hexagonal dichromium nitride / DFT (PBEsol) / DOS near EF (about ±0.2 eV) 1.013 states/eV per atom / arithmetic mean of the Voigt and Reuss shear moduli 157.2 GPa / VRH Young's modulus 404.4 GPa / single-crystal elastic constant C11 521.3 GPa / single-crystal elastic constant C12 172.8 GPa / single-crystal elastic constant C13 251.6 GPa; vs measured: Young's modulus = 313.8 GPa (hexagonal)
Cr4Fe3Ni (space group P-4m2) / r2SCAN meta-GGA (remark: doubtful) / DOS near EF (about ±0.2 eV) 0.975 states/eV per atom / spin polarization near the Fermi level -24.67 % / largest single-site spin moment (m_max) 2.190 μ_B
MnPt2Li (space group Fm-3m) / WC (remark: not the ground state) / DOS near EF (about ±0.2 eV) 0.380 states/eV per atom / mean magnitude of the group velocity on the Fermi surface 3.725 10⁵ m/s / spin polarization near the Fermi level 37.21 % / largest single-site spin moment (m_max) 3.441 μ_B
Ti₂Ir₇ (space group Fmmm, No. 69) / r2SCAN meta-GGA / DOS near EF (about ±0.2 eV) 0.946 states/eV per atom
TiNi₂Si₆ (space group Immm, No. 71), under biaxial strain of -1% in the (010) plane / r2SCAN meta-GGA / DOS near EF (about ±0.2 eV) 0.387 states/eV per atom / energy relative to the unstrained structure 1.827 meV/atom / mean biaxial stress (tension positive) -2.148 GPa
Ru4IrCo (space group P3m1), -1.6% uniaxial strain along [11-20] / DFT (PBEsol) / DOS near EF (about ±0.2 eV) 0.883 states/eV per atom / spin polarization near the Fermi level -3.59 % / largest single-site spin moment (m_max) 1.239 μ_B / energy relative to the unstrained structure 5.785 meV/atom / applied uniaxial stress (σ > 0 for tension) -8.931 GPa
Co₂Ni₂GeSi (space group P4mm, No. 99), lattice fixed to that of Pt₂Ni₂GeSi / PBEsol+SOC / DOS near EF (about ±0.2 eV) 1.350 states/eV per atom / largest single-site spin moment (m_max) 0.863 μ_B / largest single-atom μ_orb (magnitude) 0.102 μ_B
Ge₂SnTe₄ (space group C2/m, No. 12), (001) plane strained biaxially by -2.4%, remaining dimensions unchanged / DFT-LDA / DOS near EF (about ±0.2 eV) 0.387 states/eV per atom